Calculated properties

Compound & Space group & Method & Rms displacement along one axis at 298 K (Mg) [Å] & Rms displacement along one axis at 298 K (Te) [Å] & Rms displacement along one axis at 298 K (S) [Å] \\
\hline
ordered MgTe$_{0.8}$S$_{0.2}$ & I$\bar{4}$m2 & r2SCAN+rVV10 & 0.141 & 0.132 & 0.122 \\